First-principles data

compound & case & method & ε_HOMO(R = 0.9 Å) [eV] & ε_HOMO(R = 1 Å) [eV] & ε_HOMO(R = 1.1 Å) [eV] & ε_HOMO(R = 1.2 Å) [eV] & ε_HOMO(R = 1.3 Å) [eV] & ε_HOMO(R = 1.4 Å) [eV] \\
\hline
isolated neutral Cd–Tl diatomic system & lowest-lying electronic state obtained & scalar-relativistic r2SCAN & -6.55 & -6.69 & -5.71 & -4.69 & -5.31 & -5.06 \\